Computed values

amorphous In-Ga-Zn-O (In:Ga:Zn = 2:1:1), In atom (neighbours O at 2.07, 2.11, 2.15 and 2.22 Å; nearest metal In at 3.12 Å; 2.15 Å from the defect) with the most spin in its sphere at an O vacancy (charge +1; the missing O was bonded to 2 In and 2 Zn; nearest metals In at 2.1 Å, Zn at 2.2 Å, In at 2.3 Å, Zn at 2.5 Å and Zn at 3.5 Å) by HSE06 on r2SCAN geometries (remark: not checked against measurements; a learned potential made the glass; it may ionize in a larger cell; this method's Ga and In couplings were 30 to 70% too small in two measured radicals; the isotropic part lacks core polarization; this form is never the stable one in HSE06) → isotropic hyperfine constant A_iso of ¹¹⁵In 1819 MHz, ¹¹⁵In hyperfine interaction along the principal axis of weakest coupling 1771 MHz, intermediate-magnitude principal value of the ¹¹⁵In hyperfine tensor 1773 MHz, largest-magnitude principal value of the ¹¹⁵In hyperfine tensor 1912 MHz
amorphous In-Ga-Zn-O (In:Ga:Zn = 1:2:1), In atom (neighbours O at 2.06, 2.09, 2.17, 2.19 and 2.24 Å; nearest metal Ga at 2.71 Å; 4.98 Å from the defect) at an O vacancy (charge +1; the missing O was bonded to 1 Ga and 3 Zn; nearest metals Zn at 1.8 Å, Zn at 1.8 Å, Zn at 2.1 Å, Ga at 2.7 Å and In at 3.5 Å) by r²SCAN (remark: not checked against measurements; a learned potential made the glass; it may ionize in a larger cell; this method's Ga and In couplings were 30 to 70% too small in two measured radicals; the isotropic part lacks core polarization; this form is never the stable one in HSE06) → isotropic hyperfine constant A_iso of ¹¹⁵In 147 MHz, ¹¹⁵In hyperfine interaction along the principal axis of weakest coupling 146 MHz, intermediate-magnitude principal value of the ¹¹⁵In hyperfine tensor 146 MHz, largest-magnitude principal value of the ¹¹⁵In hyperfine tensor 150 MHz
a-InGaZnO4 (cooling rate 270 K/ps), In atom (neighbours O at 2.12, 2.18, 2.22, 2.36 and 2.41 Å; H at 2.16 Å; nearest metal Ga at 2.93 Å; 2.11 Å from the defect) at an O vacancy holding one H (charge 0; as H on metal; the missing O was bonded to 1 In, 1 Ga and 2 Zn; nearest metals Zn at 1.7 Å, In at 2.1 Å, Ga at 2.3 Å, Zn at 2.4 Å and In at 3.4 Å) by LAK on r2SCAN geometries (remark: not checked against measurements; a learned potential made the glass; it may ionize in a larger cell; the isotropic part lacks core polarization; this form is never the stable one in HSE06) → isotropic hyperfine constant A_iso of ¹¹⁵In 1742 MHz, ¹¹⁵In hyperfine interaction along the principal axis of weakest coupling 1685 MHz, intermediate-magnitude principal value of the ¹¹⁵In hyperfine tensor 1687 MHz, largest-magnitude principal value of the ¹¹⁵In hyperfine tensor 1855 MHz
amorphous In-Ga-Zn-O (In:Ga:Zn = 1:3:6), In atom (neighbours O at 2.09, 2.12, 2.16, 2.24 and 2.27 Å; nearest metal Ga at 2.87 Å; 3.78 Å from the defect) at an O vacancy (charge +1; the missing O was bonded to 2 Ga and 1 Zn; nearest metals Ga at 1.7 Å, Ga at 1.7 Å, Zn at 2.0 Å, Zn at 3.1 Å and Zn at 3.5 Å) by LAK on r2SCAN geometries (remark: not checked against measurements; a learned potential made the glass; the isotropic part lacks core polarization; this form is never the stable one in HSE06) → isotropic hyperfine constant A_iso of ¹¹⁵In 109 MHz, ¹¹⁵In hyperfine interaction along the principal axis of weakest coupling 106 MHz, intermediate-magnitude principal value of the ¹¹⁵In hyperfine tensor 107 MHz, largest-magnitude principal value of the ¹¹⁵In hyperfine tensor 115 MHz
amorphous In-Ga oxide (In:Ga = 3:1), In atom (neighbours O at 2.05, 2.10, 2.11, 2.11 and 2.22 Å; nearest metal In at 3.16 Å; 4.99 Å from the defect) at an O vacancy (charge +1; the missing O was bonded to 2 In and 2 Ga; nearest metals Ga at 1.8 Å, Ga at 2.2 Å, In at 2.5 Å, In at 2.6 Å and In at 3.6 Å) by LAK on r2SCAN geometries (remark: not checked against measurements; a learned potential made the glass; it may ionize in a larger cell; the isotropic part lacks core polarization; this form is never the stable one in HSE06) → isotropic hyperfine constant A_iso of ¹¹⁵In 184 MHz, ¹¹⁵In hyperfine interaction along the principal axis of weakest coupling 180 MHz, intermediate-magnitude principal value of the ¹¹⁵In hyperfine tensor 180 MHz, largest-magnitude principal value of the ¹¹⁵In hyperfine tensor 191 MHz
amorphous In-Ga-Zn oxide (In:Ga:Zn = 3:1:2), In atom (neighbours O at 2.11, 2.12, 2.16, 2.19, 2.21 and 2.24 Å; nearest metal In at 3.13 Å; 4.6 Å from the defect) at an O vacancy (charge +1; the missing O was bonded to 2 In and 1 Ga; nearest metals Ga at 1.7 Å, In at 2.2 Å, In at 2.4 Å, Ga at 3.2 Å and Zn at 3.4 Å) by r²SCAN (remark: not checked against measurements; a learned potential made the glass; it may ionize in a larger cell; this method's Ga and In couplings were 30 to 70% too small in two measured radicals; the isotropic part lacks core polarization; this form is never the stable one in HSE06) → isotropic hyperfine constant A_iso of ¹¹⁵In 74.2 MHz, ¹¹⁵In hyperfine interaction along the principal axis of weakest coupling 70.0 MHz, intermediate-magnitude principal value of the ¹¹⁵In hyperfine tensor 70.6 MHz, largest-magnitude principal value of the ¹¹⁵In hyperfine tensor 82.1 MHz
amorphous indium-gallium oxide (1:2 In:Ga), In atom (neighbours O at 2.10, 2.11, 2.12, 2.18 and 2.29 Å; nearest metal Ga at 3.22 Å; 3.1 Å from the defect) at an O vacancy (charge +1; the missing O was bonded to 1 In and 2 Ga; nearest metals In at 2.1 Å, Ga at 2.3 Å, Ga at 2.4 Å, In at 3.1 Å and Ga at 3.5 Å) by r²SCAN (remark: not checked against measurements; a learned potential made the glass; this method's Ga and In couplings were 30 to 70% too small in two measured radicals; the isotropic part lacks core polarization; this form is never the stable one in HSE06) → isotropic hyperfine constant A_iso of ¹¹⁵In 149 MHz, ¹¹⁵In hyperfine interaction along the principal axis of weakest coupling 145 MHz, intermediate-magnitude principal value of the ¹¹⁵In hyperfine tensor 146 MHz, largest-magnitude principal value of the ¹¹⁵In hyperfine tensor 155 MHz
amorphous In-Ga-Zn-O (In:Ga:Zn = 3:2:1), In atom (neighbours O at 2.08, 2.12, 2.13 and 2.22 Å; nearest metal Ga at 2.95 Å; 5.17 Å from the defect) at an O vacancy (charge +1; the missing O was bonded to 1 In, 1 Ga and 1 Zn; nearest metals Zn at 2.1 Å, In at 2.4 Å, Ga at 2.4 Å, Ga at 2.6 Å and Zn at 3.2 Å) by r²SCAN (remark: not checked against measurements; a learned potential made the glass; this method's Ga and In couplings were 30 to 70% too small in two measured radicals; the isotropic part lacks core polarization; this form is never the stable one in HSE06) → isotropic hyperfine constant A_iso of ¹¹⁵In 1184 MHz, ¹¹⁵In hyperfine interaction along the principal axis of weakest coupling 1126 MHz, intermediate-magnitude principal value of the ¹¹⁵In hyperfine tensor 1129 MHz, largest-magnitude principal value of the ¹¹⁵In hyperfine tensor 1296 MHz